First-principles data

r²SCAN gives Zr2BS [R-3m] a zirconium electric field gradient (V_zz) of 1.00 ×10²¹ V/m², a zirconium electric field gradient (EFG) asymmetry parameter of 0.00, a Zr quadrupolar coupling magnitude of 4.25 MHz, a highest-frequency Zr NQR line of 1.28 MHz, a boron electric field gradient (V_zz) of 0.07 ×10²¹ V/m² and a boron electric field gradient (EFG) asymmetry parameter of 0.00.
r²SCAN gives Ga4ZnIr3Sr2 [P-4m2] a nearest-neighbour bond length d(Ir–Ga) of 2.53 Å, a nearest-neighbour bond length d(Zn–Ga) of 2.54 Å and a nearest-neighbour bond length d(Sr–Ir) of 3.27 Å.